DFT results

Cd2MgPd5 (I4/mmm) (cell parameters taken from MgPd5Zn2) was studied in r²SCAN, where its DOS near E_F (about ±0.2 eV) equals 0.184 states/eV per atom, its Hill shear modulus equals 58.20 GPa, its E_VRH equals 160.3 GPa, its c11 equals 304.7 GPa, its c12 equals 136.7 GPa and its c13 equals 211.4 GPa.